compound & symmetry & system & functional & remark & result \\
\hline
aqueous conversion of [Ba(C5H7O2)(H2O)7]⁺ (distorted capped square antiprismatic, singlet, ligand bound by 2 carbonyl O) to [Ba(C5H7O2)(H2O)6]⁺ (dodecahedral, singlet, ligand bound by 2 carbonyl O) & - & balanced by liquid water; ligand, in any protonation state: acetylacetonate & r²SCAN-D4/SMD//B3LYP-D4 with no outer waters & not checked against measurements & standard Gibbs energy change at 25 °C -4.2 kJ/mol \\
Ir(MeCp) adsorbed on Ir(111) precovered with 3.7 N per nm² & - & periodic surface cell of 1.61 square nanometres & rev-vdW-DF2 & this method missed its lab check on clean surfaces; the clean surface's cell may differ in width & change in adsorption energy from the clean surface (positive if weaker) 0.04 eV \\
Mo3Si & Pm-3n & Cd migration by the vacancy mechanism, on Mo's site, paired with a vacancy of Mo & RPBE on r²SCAN geometries & not checked against measurements; an upper bound; activation energies built on it missed their lab check & migration barrier (along [010]) 3.36 eV; upper bound on the migration barrier (in all three dimensions) 3.71 eV; top of the highest hop in which the guest moves (above the lowest guest-vacancy pair) 1.95 eV \\
zinc blende ZnS & #216 & substitutional tin impurity at the sulfur site & DD-RSH-CAM & - & transition level above valence band (+4/+3) 1.02 eV; transition level below conduction band (+4/+3) 3.08 eV; transition level above valence band (+3/+1) 1.12 eV; transition level below conduction band (+3/+1) 2.98 eV; transition level above valence band (+1/0) 2.15 eV; transition level below conduction band (+1/0) 1.94 eV \\
Mo(HBr)NBr3 adsorbed on Mo/N-terminated β-Mo2N(001) & - & - & optB88-vdW//rev-vdW-DF2 & the same calculation in rev-vdW-DF2 missed its lab check; some starts fell apart, so it may be short-lived & formation energy (against Mo(s), HBr(g), NH3(g) and H2(g)) -6.13 eV \\
amorphous Ga-Zn-O with Ga:Zn = 1:2 & - & O atom (bonded to 1 Ga and 3 Zn; 3.27 Å from the defect) at an O vacancy holding two H (charge +2; as one H on metal and a hydroxyl; the missing O was bonded to 2 Ga and 1 Zn; nearest metals Ga at 1.9 Å, Ga at 1.9 Å, Ga at 2.9 Å, Zn at 3.0 Å and Zn at 3.3 Å) & r2SCAN & such values missed their lab check; a learned potential made the glass & quadrupole coupling C_Q of ¹⁷O 1.52 MHz; field-gradient asymmetry η 0.28 \\
Pd2Al3 & #164 & O at a vacancy of Pd near Pd on Al's site, replacing one 1a Al atom & RPBE & not checked against measurements; probably only metastable against splitting into two defects & formation energy relative to that of interstitial O next to a vacancy of Al, vacancy on the 1a Al site -0.44 eV \\
H transfer to the surface (Ti(CH3)Cl3* → Ti(CH2)Cl3* + H*) on the Al-terminated Al3Ti(110) slab with a preadsorbed Cl layer of 10.0 atoms nm⁻² & - & periodic surface cell of 1.4 square nanometres & harmonic transition-state theory on rev-vdW-DF2 & this method missed its lab check on clean surfaces' barriers; the layer has a lower arrangement that the search missed; the surface itself rearranges; the layer rearranges into a higher form than its reference, and a lower one may exist; may include a further rebuilding of the surface; a lower path may have been missed; may be too fast, as any rise to the separated fragments isn't counted & log10 of the reaction probability per collision from the gas (300 °C, if the layer doesn't block it) -20.4 \\